At the r2SCAN+rVV10 level, FeW4(N2)2(N3)22Br in P1 shows a rigidity modulus of 5 GPa and a Young's modulus (Y) of 14 GPa. According to DFT-PBEsol, Pt4Si7 in Fd-3m has a rigidity modulus of 25 GPa and a Young's modulus (Y) of 73 GPa. At the r2SCAN+rVV10 level, Ba₇SiO₄(BO₃)₃Br in P6₃mc, No. 186 shows a rigidity modulus of 34 GPa and a Young's modulus (Y) of 88 GPa. According to r2SCAN+rVV10, CrWO₆ in P2₁/c, No. 14 has a rigidity modulus of 21 GPa and a Young's modulus (Y) of 53 GPa.